DFT results

According to r2SCAN+rVV10, GaN in the flat-layer P6_3/mmc-type hexagonal structure (planarity imposed), 8.33% of cation sites occupied by Y (pinned to the wurtzite polymorph's (0001) surface mesh, biaxial in-plane strain of -2%, cation disorder from a single Ga44Y4N48 SQS) (remark: not checked against measurements) has a cell parameter a of 3.167 angstrom and a c-axis lattice constant of 5.591 angstrom.